Calculated properties

Formula, Symmetry, Functional, Result
ZnRhCo2C, P4/mmm, SevenNet-0 (machine-learned potential), elastic stiffness coefficient c44 40.99 GPa; νH 0.350; longitudinal wave speed cL in a polycrystal 5.780 km s⁻¹; transverse wave speed cT in a polycrystalline solid 2.776 km s⁻¹; Debye characteristic temperature from elastic data 414.7 K
InAl3N2As2, R3m, MACE-MPA-0 (machine-learned potential), elastic stiffness coefficient c44 31.86 GPa; νH 0.350; HV (empirical estimate) 4.631 GPa; longitudinal wave speed cL in a polycrystal 5.492 km s⁻¹; transverse wave speed cT in a polycrystalline solid 2.635 km s⁻¹; Debye characteristic temperature from elastic data 339.4 K
CrRuIr2, P4/mmm, MACE-MPA-0 (machine-learned potential), elastic stiffness coefficient c44 248.4 GPa; νH 0.221; longitudinal wave speed cL in a polycrystal 6.159 km s⁻¹; transverse wave speed cT in a polycrystalline solid 3.687 km s⁻¹; Debye characteristic temperature from elastic data 505.3 K
TaCr2CN2, P3m1, PET-OMat-S (machine-learned potential), elastic stiffness coefficient c44 175.7 GPa; νH 0.236; longitudinal wave speed cL in a polycrystal 7.757 km s⁻¹; transverse wave speed cT in a polycrystalline solid 4.559 km s⁻¹; Debye characteristic temperature from elastic data 718.8 K